Calculated properties

Formula & Space group & Case & Method & Remark & Result \\
\hline
Ge$_{11}$Si & Cm & under biaxial strain of +1% in the (010) plane, other dimensions fixed & Tersoff (force field) & - & energy relative to the unstrained cell 2.721 meV/atom; mean in-plane stress, positive in tension 1.885 GPa \\
HfZrN$_2$ & P4mm & biaxially strained by -2% in the (001) plane & GGA-PBEsol & doubtful & energy relative to the unstrained cell 22.00 meV/atom \\
TiO2 & P6222 & +1% biaxial strain in the (10-10) plane & GGA-PBE & - & energy relative to the unstrained cell 0.966 meV/atom; mean in-plane stress, positive in tension 0.875 GPa \\
sodium octafluoroprotactinate(V) & I4/mmm & uniaxial strain ε = +2.4% along [001] & GGA-PBEsol & - & energy relative to the unstrained cell 1.930 meV/atom; uniaxial stress, positive in tension 1.909 GPa \\
Ni$_3$AgCu$_2$Sn$_2$ & Cmmm & biaxially strained by +0.8% in the (100) plane & PET-OMat-S (machine-learned potential) & - & energy relative to the unstrained cell 0.646 meV/atom; mean in-plane stress, positive in tension 0.893 GPa \\
rubidium fluosilicate & Fm$\bar{3}$m & uniaxial strain ε = +1% along [111] & PET-MAD-S 1.6 (machine-learned potential) & - & energy relative to the unstrained cell 0.143 meV/atom; uniaxial stress, positive in tension 0.281 GPa \\
SnPbS2 & P4/mmm & +1.5% shear strain between [110] and [001] & revPBE & - & energy relative to the unstrained cell 0.378 meV/atom; shear stress 0.299 GPa \\
Ir$_7$Pt & Cmmm & biaxially strained by +1.2% in the (010) plane & PET-OMAD-S (machine-learned potential) & - & energy relative to the unstrained cell 8.192 meV/atom; mean in-plane stress, positive in tension 7.348 GPa \\
Bi$_4$PO$_4$Cl & C2/m & biaxially strained by -3% in the (001) plane & MACE-MPA-0 (machine-learned potential) & - & energy relative to the unstrained cell 12.30 meV/atom; mean in-plane stress, positive in tension -3.361 GPa \\
ZrTiN$_2$ & R$\bar{3}$m & biaxially strained by +1% in the (0001) plane & CHGNet 0.3.0 (machine-learned potential) & - & energy relative to the unstrained cell 1.127 meV/atom; mean in-plane stress, positive in tension 1.843 GPa \\
rock-salt zinc(II) oxide & Fm$\bar{3}$m & uniaxial strain ε = +1% along [110] & rigid-ion Morse (force field) & - & energy relative to the unstrained cell 0.802 meV/atom; uniaxial stress, positive in tension 2.818 GPa \\
Ba$_2$ZrPbO$_6$ & P4/mmm & uniaxial strain ε = +1% along [001] & SevenNet-0 (machine-learned potential) & - & energy relative to the unstrained cell 0.979 meV/atom; uniaxial stress, positive in tension 1.942 GPa \\
Si3GeSn2 & Imm2 & -1.5% uniaxial strain along [010] & GFN1-xTB (tight binding) & - & energy relative to the unstrained cell 1.385 meV/atom; uniaxial stress, positive in tension -1.129 GPa \\
zinc-blende BP & F-43m & +0.75% biaxial strain in the (001) plane & GFN1-xTB (tight binding) & - & energy relative to the unstrained cell 1.411 meV/atom; mean in-plane stress, positive in tension 2.490 GPa \\
ScCu$_2$InO$_4$ & C2/m & under biaxial strain of -4.5% in the (010) plane, other dimensions fixed & DFT-LDA & - & energy relative to the unstrained cell 74.83 meV/atom; mean in-plane stress, positive in tension -22.84 GPa \\
BeZn$_3$S$_4$ & P3m1 & under biaxial strain of +2% in the (11$\bar{2}$0) plane, other dimensions fixed & PET-OMat-S (machine-learned potential) & - & energy relative to the unstrained cell 8.068 meV/atom; mean in-plane stress, positive in tension 3.274 GPa \\